DFT results

| Crystal | Case | Theory | Remark | Result |
|---|---|---|---|---|
| bare wurtzite ZnO(10-10) | ligand transfer O* + Hhfac → O-H* + hfac*, which hands hfac to a top Zn atom (originally bonded to 3 O), 1.34 nm² cell | RPBE//r2SCAN+rVV10 | not checked against measurements; a higher saddle may lie on the way; a lower path may exist; the saddle covers only a later part of the step; the saddle may be that of another motion | reaction barrier with respect to the path's starting point 0.12 eV; energy of the TS referenced to the separated reactants -0.99 eV; overall barrier (largest rise from any state to a later one) 0.48 eV |
| Si0.5Ge0.5(100)-(2×1), with one Cl on each dimer atom | reaction Cl* + SiH2Cl2 → H* + SiHCl3, 1.22 nm² cell | ωB97M-V//r2SCAN+rVV10 | r2SCAN+rVV10 missed its lab check on barriers; one random arrangement of the alloy | surface reaction barrier starting from the adsorbed state 1.40 eV; transition-state energy referenced to the reactants at infinite separation 1.12 eV |
| (101)-oriented alpha-cristobalite SiO2 with a silanol number of 4.9 OH/nm2 (all single silanols) | reaction O-ZrCl3* + H → O-ZrCl2* + HCl (ligand's removal by a hydrogen atom; following O-H* + ZrCl4 → O-ZrCl3* + HCl; the grafted Zr is bonded to one O and one OH of the surface), 1.63 nm² supercell | RPBE//r2SCAN+rVV10 | not checked against measurements | E_act (adsorbed reactants → TS) 0.19 eV; E(TS) − E(separated reactants) 0.23 eV; back-reaction barrier from the surface-bound products 0.31 eV; largest energy rise from any state to any later state along the reaction coordinate, including product desorption 0.23 eV |
| Cu(111) with 4.6 Br per nm² on its terrace | etch step *CuBr + *Br → CuBr2(g) (the Cu is an adatom, and takes Br from the terrace), 0.88 nm² cell | RPBE//r2SCAN+rVV10 | not checked against measurements; the saddle may be that of another motion | barrier height 0.09 eV; energy barrier of the back reaction from the adsorbed products 0.47 eV |